DFT results

Within r²SCAN, Pd3Zn5 in P4/mmm is found to have a ρ of 9.61 g/cc, a ΔE vs. competing phases of 43 meV atom⁻¹, a crystal binding energy relative to isolated atoms of 2.90 eV atom⁻¹ and an electronic density of states at the Fermi level N(E_F) of 0.29 per eV per atom. Within derived from AMSET without the carriers' screening of phonons (r2SCAN's bands fitted to HSE06's, with spin-orbit coupling), and from the phonons' Boltzmann equation (r2SCAN+rVV10), AcN in P63mc is found to have a peak p-type ZT at 600 K with the lattice thermal conductivity scaled from 300 K of 0.0402.